Q: What does r2SCAN+rVV10 give for Nb$_{3}$Ge (100)/bcc W (100)?
A: The ideal work of separation is 5.99 J m⁻², the minimum atom–atom distance between film and substrate is 2.63 angstrom and the Φ(Nb$_{3}$Ge) − Φ(W) is -0.709 eV.

Task: estimate the r²SCAN result for tetragonal Rh$_{3}$Pt in I4/mmm.
Answer: bulk modulus B$_{0}$ 281 GPa

Q: What does r2SCAN+rVV10 give for Al (111)/AlNbO$_{4}$ (110) (remark: this method failed a lab check: work of separation)?
A: The ideal work of separation is 0.929 J m⁻².

Q: What does r2SCAN+rVV10 give for TaNi$_{3}$ (100)/AlWO$_{4}$ (20$\bar{1}$)?
A: The minimum atom–atom distance between film and substrate is 1.90 angstrom and the potential step due to the interface dipole is -0.0894 eV.

Q: What does r2SCAN+rVV10 with HSE06 band edges give for the Co$_{2}$Si (001)/K$_{2}$S$_{3}$ (100) interface (remark: this method failed a lab check: a barrier's change between two metals on one substrate)?
A: The φ$_{Bn}$ is 1.55 eV and the φ$_{Bp}$ is 0.814 eV.

Q: What does r2SCAN+rVV10 with HSE06 band edges give for I-42d CdSnAs2(110) on P-4m2 InGaAs2(100) [zincblende (110)]?
A: The valence-band offset (CdSnAs$_{2}$ minus InGaAs$_{2}$) is -0.00281 eV and the conduction-band offset (CdSnAs$_{2}$ minus InGaAs$_{2}$) is -0.371 eV.

Q: What does r2SCAN+rVV10 give for Fm-3m K2PdCl6(111) on I41/amd BaCu2O2(100)?
A: The ideal work of separation is 0.861 J m⁻², the minimum atom–atom distance between film and substrate is 2.17 angstrom and the potential step due to the interface dipole is 2.26 eV.

Task: estimate the r2SCAN+rVV10 result for Sn (100)/MgB$_{2}$ (10$\bar{1}$1), lattice match 2.
Answer: ideal work of separation 1.51 J m⁻², minimum atom–atom distance between film and substrate 2.36 angstrom and Φ(Sn) − Φ(MgB$_{2}$) 0.420 eV

Q: What does r2SCAN+rVV10 with HSE06 band edges give for TiN (001) in contact with Li$_{3}$PO$_{4}$ (110)?
A: The φ$_{Bn}$ is 2.96 eV.

Task: estimate the r2SCAN+rVV10 result for C2/m TaAs2(20-1) on Cmc21 BaMgF4(010).
Answer: minimum atom–atom distance between film and substrate 2.96 angstrom and potential step due to the interface dipole 0.171 eV

Q: What does r2SCAN+rVV10 give for NiO (100)/KYS$_{2}$ (10$\bar{1}$4)?
A: The ideal work of separation is 0.625 J m⁻², the minimum atom–atom distance between film and substrate is 2.56 angstrom and the potential step due to the interface dipole is 0.824 eV.

Q: What does r2SCAN+rVV10 give for Si (111)/Ag$_{3}$PS$_{4}$ (010)?
A: The ideal work of separation is 1.48 J m⁻², the minimum atom–atom distance between film and substrate is 2.13 angstrom and the potential step due to the interface dipole is -0.532 eV.

Task: estimate the r2SCAN+rVV10 result for Xe (100)/Ca$_{4}$Al$_{6}$O$_{13}$ (100).
Answer: ideal work of separation 0.151 J m⁻², minimum atom–atom distance between film and substrate 3.40 angstrom and potential step due to the interface dipole -0.224 eV

Task: estimate the r2SCAN+rVV10 result for 2H-WSe2 in P63/mmc.
Answer: modulus of elasticity in shear 38 GPa and Young modulus 92 GPa
When WSe2 (P63/mmc) is measured, the Young's modulus is 258.6 GPa (monolayer).

Task: estimate the r2SCAN+rVV10 result for I4/mcm SrS2(100) on P4/nmm BiOCl(001), fit 2.
Answer: ideal work of separation 0.380 J m⁻², minimum atom–atom distance between film and substrate 3.12 angstrom and potential step due to the interface dipole -0.0896 eV

Task: estimate the r2SCAN+rVV10 with HSE06 band edges result for R-3m LiCoO2(10-14) on P4mm BaTiO3(100).
Answer: valence-band offset (LiCoO$_{2}$ minus BaTiO$_{3}$) 0.761 eV and conduction-band offset (LiCoO$_{2}$ minus BaTiO$_{3}$) 1.73 eV